Computed values

DFT (PBEsol) gives a (10-11) slab of trigonal Al2CaGe2 [P-3m1, #164] (13.0-Å-thick slab) a work function of 4.23 eV. DFT (PBEsol) gives a (110) slab of tetragonal PtRh [P4/mmm, #123] (11.6-Å-thick slab) a work function of 5.51 eV. RPBE predicts that the (001) surface of rock-salt LaTe [Fm-3m] (19.5 Å film) has a work function of 2.89 eV. DFT (PBE) predicts that a (11-20) slab of hexagonal NbTaC2 [P-6m2, #187] (7.6-Å-thick slab) has a work function of 3.81 eV. DFT (r2SCAN) predicts that a (110) slab of orthorhombic NiPtRu2 [Pmmm, #47] (4.3-Å-thick slab) has a work function of 5.31 eV. DFT (LDA) gives a (110) slab of cubic AlFe [Pm-3m, #221] (4.1-Å-thick slab) a work function of 4.48 eV. WC predicts that a two-dimensional (2D) nanosheet of SnTiS2Se2 (remark: doubtful) has a work function of 5.65 eV. DFT (PBEsol) predicts that a (001) slab of orthorhombic Ti4ZrN5 [Immm, #71] (15.2-Å-thick slab) has a work function of 3.06 eV. RPBE gives a Sb atom occupying a S lattice site (site 6 of 10) in a sheet of Nb2ZrHf2S10 (doped with 10% antimony) (remark: doubtful) a work function of 5.24 eV. PBE+D3(BJ) gives a two-dimensional (2D) nanosheet of hexagonal NbSe2 [P63/mmc, #194] (4 layers thick) (remark: doubtful) a work function of 5.57 eV. DFT (LDA) gives a (100) slab of tetragonal TiWO4 [I-4m2, #119] (3.9-Å-thick slab) a work function of 4.29 eV. MS2 gives a (0001)-oriented film of NiRe3 (thickness of about 9 Å, with substitution of the outermost Ni by Pt) a work function of 5.50 eV.